First-principles data

Q: What does HSE06 give for Br6CuInRb2 in I4/m?
A: The calculated band gap is 0.94 eV.

Task: estimate the r²SCAN result for H6LuNi2Ti in Amm2.
Answer: calculated band gap 0.00 eV

Task: estimate the GW (G₀W₀@r²SCAN) result for barium hexafluoroplatinate in R-3 (start: r²SCAN).
Answer: calculated band gap 6.73 eV

Task: estimate the r²SCAN result for Pd2RhTe2 in Cmcm (NSP calculation).
Answer: calculated band gap 0.00 eV